Q: What does HSE06@PBE give for KTaO3 in R-3?
A: The computed electronic band gap is 6.5 eV.
When KTaO3 (perovskite, Pm-3m) is measured, the band gap is 3.5 eV.

Q: What does HSE03 give for an atomically thin sheet of Tl₂O in R3̄m, no. 166 (layer number N = 1)?
A: The computed electronic band gap is 1.3 eV.

Q: What does HSE06@PBE give for the (100) surface of MgZnO2 in Pmn21 (8.2 Å film)?
A: The computed electronic band gap is 3.9 eV.
Experiment gives Mg0.5Zn0.5O (alloy) a band gap of 4.5 eV (film).

Q: What does HSE06@PBE give for the CaMgF₄(010) surface in Cmmm, no. 65 (14.3-Å-thick slab)?
A: The computed electronic band gap is 8.0 eV.